First-principles data

unmodified nickel (111), ordered monolayer of the thiol C10H5F17S (R-SH → RS* + ½ H2, R = 1H,1H,2H,2H-perfluorodecyl) | r²SCAN+rVV10 on rev-vdW-DF2 geometries (remark: this kind of calculation missed its lab check) | most stable coverage by energy per molecule (among 2.4, 2.75 and 3.21): 3.21 molecules/nm²